Calculated properties

Formula & Symmetry & System & Functional & Remark & ΔE_sub [eV] \\
\hline
Cd3Zn4S3Te4 & No. 160 & point defect Bi_S (site 2 of 3), substitution level 1/9 & r²SCAN+D3(BJ)-ATM & doubtful: it includes the strain energy of another functional's geometry & 2.89 \\
Sr2H3B5O11 & C2 & N substituting for O (site 6 of 6), 1 in 22 & SevenNet-0 (machine-learned potential) & - & 4.90 \\